[VASP (PBEsol)] strained Si:B ([B] = 1×10¹⁶ cm⁻³, ε = +0.35%): binding energy = 35.6 meV, rms radius = 2.98 nm, freeze-out temperature = 95.8 K
[r2SCAN+rVV10] Hf2AsTe2 (R3m, no. 160): energy of formation = -1.03 eV/atom
[PBE] BaLaRh4(111) (F-43m, no. 216): surface energy = 1.07 J/m2
[PBE] Ba5Bi3 (P63/mcm, no. 193): volume = 45.5 Å³/atom
[PBEsol] HfN on 2.1 nm HfO2 and 0.5 nm SiO2, oxygen plane with 3 N: work of separation = 8.56 J/m²
[HSE06] AcCuS2 (P21/c, no. 14): calculated least direct gap = 2.24 eV
[r2SCAN] ZnSc2Al2O7 (R3m, no. 160): density = 4.19 g/cm³, energy above competing phases = 61 meV/atom, cohesive energy = 6.29 eV/atom
[r2SCAN] ScSF (I4/m, no. 87): density = 2.99 g/cm³, cohesive energy = 5.59 eV/atom
[r2SCAN+rVV10] NaBaHTe (P-6m2, no. 187): net moment = 0.00 μB/atom
[a learned potential, harmonic, on a structure that the potential relaxed and DFT didn't] Ni6Ge2Si (P-62m, no. 189): lowest optical phonon at Γ (negative if imaginary) by a learned potential = 134 cm⁻¹, highest phonon at Γ without the LO shift by a learned potential = 442 cm⁻¹, lowest phonon among the waves that double the cell (negative if imaginary) by a learned potential = 48 cm⁻¹, most imaginary phonon (negative, or 0 if there is none) by a learned potential = 0 cm⁻¹, top of the phonon spectrum by a learned potential = 483 cm⁻¹, mean phonon frequency by a learned potential = 210 cm⁻¹
[r2SCAN+rVV10] CuGeI3 (P-3m1): energy of formation = -0.26 eV/atom
[VASP (PBEsol with hybrid band edges)] niobium-doped WS2 with a dopant concentration of 10^20.68 cm⁻³, grown at 950 °C and anion share 0.7: log10 of the holes per cm³ = 20.68, supersaturation = 0.248 eV
[r2SCAN] KHgSnF7 (P-31c, no. 163): energy of formation = -2.46 eV/atom
[r2SCAN+rVV10] Na2Ce2RhAs3 (P63/mmc, no. 194): energy of formation = -1.03 eV/atom
[r2SCAN] SiO2: α-quartz with 1 C, 1 Na and 1 O added, in charge state +1, structure 7fecce: energy from the start = -0.11 eV
[band alignment in G0W0 (on r2SCAN's bands)] LiTaWO6(01-15) (R3, no. 146): ionisation energy by G0W0 = 8.97 eV, electron affinity by G0W0 at the most stable face = 4.27 eV